First-principles data

compound; symmetry; theory; electronic mean free path ℓ at room temperature calculated with r²SCAN [nm]
CuPt2Li; Pmm2; phonons alone in r2SCAN, at 300 K; 18.4
InAuPd2; I4/mmm; phonons alone in r2SCAN, at 300 K; 29.4
Heusler InPd2Lu; -; phonons alone in r2SCAN, at 300 K; 7.3
SnCaAs; P4/nmm; phonons alone in r2SCAN, at 300 K; 8.1
Co2CuS4; Fd-3m; phonons alone in r2SCAN, at 300 K; 2.4
LaPo; Fm-3m; phonons alone in r2SCAN, at 300 K; 3.7
SnPtLi2; F-43m; phonons alone in r2SCAN, at 300 K; 10.8
YLuSb2; R-3m; phonons alone in r2SCAN, at 300 K; 33.5
ZrPd3; Pm-3m; phonons alone in r2SCAN, at 300 K; 43.6
SnCdY; I4/mmm; phonons alone in r2SCAN, at 300 K; 15.3
Be2Pd2LaC; I4/mmm; phonons alone in r2SCAN, at 300 K; 22.5
Al2In2Ba; I4/mmm; phonons alone in r2SCAN, at 300 K; 17.8
InHgMg2; P4/mmm; phonons alone in r2SCAN, at 300 K; 14.1
Y4P3Se; Pm-3m; phonons alone in r2SCAN, at 300 K; 15.2
NiAs-type SnIr; -; phonons alone in r2SCAN, at 300 K; 12.2
Ti2CP; P6_3/mmc; phonons alone in r2SCAN, at 300 K; 3.9
MgPt7; Fm-3m; phonons alone in r2SCAN, at 300 K; 6.5
Ru2LaSiP; I4mm; phonons alone in r2SCAN, at 300 K; 6.8
LuThAsS; R3m; phonons alone in r2SCAN, at 300 K; 4.5
rock-salt ScSb; -; phonons alone in r2SCAN, at 300 K; 30.8
NbTaC2; P6_3/mmc; phonons alone in r2SCAN, at 300 K; 4.8
TiP-type HfAs; P63/mmc; phonons alone in r2SCAN, at 300 K; 7.9
B2 GaNi; Pm-3m; phonons alone in r2SCAN, at 300 K; 9.3
Ga2Ca; P6_3/mmc; phonons alone in r2SCAN, at 300 K; 32.0